DFT results

LAK on r2SCAN geometries run on underdense amorphous InGaZnO4 of density 4.75 g/cm³, O atom (bonded to 1 Ga and 3 Zn; 3.54 Å from the defect) at interstitial H (charge -1; as a hydroxyl; nearest metals Zn at 2.5 Å, Zn at 2.5 Å, Zn at 3.2 Å, Ga at 3.6 Å and In at 3.6 Å) (remark: such values missed their lab check; a learned potential made the glass; metals trap two of the electrons, and in HSE06 such forms are almost never as stable as charge +1; the sign means little, as η is near 1) finished: oxygen-17 quadrupolar coupling C_Q = -2.42 MHz